DFT results

Calculations on crystalline Os3Ta on amorphous HfSiO4 with r²SCAN with HSE06 band edges (remark: a learned potential made the glass; doubtful) yield a p-SBH of 4.097 eV.
With r²SCAN with HSE06 band edges, we obtain for crystalline Rh$_{3}$Cd/a-HfO$_{2}$, interfacial oxygen 4.5 nm⁻² (remark: a learned potential made the glass; doubtful) a p-SBH of 2.382 eV.